NaBaVF6 [P312], -1% biaxial strain in the (0001) plane by SevenNet-l3i5 (machine-learned potential) => total energy per atom referenced to zero strain 0.605 meV atom⁻¹, average in-plane stress (tensile positive) -0.558 GPa